First-principles data

perovskite BaTiO3, (111) film clamped to the lattice of SrRuO3, space group R3m, pseudocubic axes a ≤ b ≤ c
functional: DFT (LDA)
remark: the same calculation in r2SCAN+rVV10 missed its lab check; the cell is polar, so this may be a frozen ferroelectric's response; r2SCAN+rVV10 missed a lab check of how strain shifts anatase's soft mode
a-axis soft-mode contribution normalized to the a-axis ionic dielectric constant: 0.69
soft-mode fraction of the ionic dielectric constant along b: 0.69
soft-mode dielectric strength normalised to the sum over all polar phonons (E ∥ c): 0.69

anatase polymorph of TiO2 with 1 Ca and 2 Ta incorporated substitutionally at Ti sites for every 16 formula units, lowest arrangement found, stress-free, space group P1, the ideal anatase cell's axes a ≤ b
functional: r²SCAN+rVV10
remark: this method missed its lab check; the cell is polar, so this may be a frozen ferroelectric's response
a-axis soft-mode contribution normalized to the a-axis ionic dielectric constant: 0.20